Formula & Symmetry & System & Theory & Result \\
\hline
monoclinic Sn3Pb3Se2Te4 & No. 12 & +1.5% equibiaxial strain in (010) & r2SCAN & maximum distance from Se to its first-shell neighbors 3.320 Å; out-of-plane strain ε⊥ for the (010) orientation -0.741 % \\
Ga2TeS & P63mc & +1.6% biaxial strain in the (0001) plane & r²SCAN+D3(BJ) & strain energy per atom 4.441 meV atom⁻¹; mean in-plane stress σ∥ (positive = tensile) 1.669 GPa \\